DFT results

With r2SCAN, we obtain for USn [I41/amd] (remark: doubtful: the cell isn't fully relaxed) a DOS near E_F (about ±0.2 eV) of 1.806 states/eV per atom, an average Fermi velocity of 1.880 10⁵ m/s, a spin polarization ratio near the Fermi energy of 64.58 % and a maximum site-projected spin moment of 2.693 μ_B.

Calculations on Mn3CdO4 [Pmmm] (on the lattice of Mg3CdO4) with r2SCAN yield a DOS near E_F (about ±0.2 eV) of 0.117 states/eV per atom, a spin polarization ratio near the Fermi energy of 99.82 % and a maximum site-projected spin moment of 4.532 μ_B.